Within r²SCAN+rVV10, RbSCN (space group Cm, No. 8) is found to have a pressure coefficient of the mean refractive index of 42.76 10⁻³ per GPa, a maximum stress-optic constant C of 60.1 per TPa, a maximum acousto-optical figure of merit n⁶p²/(ρv³) for longitudinal sound waves of 46.14 10⁻¹⁵ s³/kg and a highest value of the Brillouin figure n⁷p²/(ρv) of 1726.5 10⁻⁹ m² s/kg.
ZnLi₂O₂ (space group P4₂/nmc, No. 137) was studied in a calculation of effective masses (r²SCAN on HSE06's structure, without spin-orbit coupling), where its average hole effective mass (r2SCAN) equals 2.34 m₀, its DOS effective mass of electrons mde equals 0.42 m₀, its smallest principal value of the conduction-band effective mass tensor equals 0.41 m₀, its heaviest principal electron mass equals 0.44 m₀, its energy separation to the next conduction band at the CBM equals 1.67 eV and its density of states effective mass of holes mdh equals 5.52 m₀.
BiAlTe (space group P3m1) was studied in r²SCAN+D4, where its atomic volume equals 34.7 Å³/atom.
Within r²SCAN, AlLiO₂ (space group I-42d, No. 122) is found to have an electron effective mass of 0.48 m₀.
Within PBEsol, SeO₂ (space group Cc, No. 9) is found to have a ΔHf of -0.74 eV per atom. As measured, SeO2 (P42/mbc) has a formation enthalpy of -225.35 kJ/mol (298 K).
NiLaGe (space group P6₃/mmc, No. 194) (element: Ni) was studied in r²SCAN, where its avg. screening shift (Ni 2p3/2) equals -0.21 eV.
Within r²SCAN, InGeO₃ (space group P-31m, No. 162) is found to have a calculated bandgap energy of 2.61 eV.
Within HSE06, Cu₃LiNa₂Se₃ (space group Imm2, No. 44) is found to have a calculated min. direct gap of 1.15 eV and a density of 4.83 g/cm^3.